Calculated properties

LiFe2(PO4)2 (space group Cm); r2SCAN+U; ΔV/V0 on Li insertion (V0 = volume of the Li-free host) 4.4 %; V_avg for 100% Li extraction 3.31 V; average binding energy of the Li atoms 3.31 eV per atom; average voltage for full Li extraction 3.31 V
LiZn2V3O8 (space group C2/m); r2SCAN+U; ΔV/V0 on Li insertion (V0 = volume of the Li-free host) 1.3 %; V_avg for 100% Li extraction 3.64 V; average binding energy of the Li atoms 3.64 eV per atom; energy above competing phases after complete Li removal 60 meV per atom; energy above hull (E_hull) of the Li-free host framework 60 meV per atom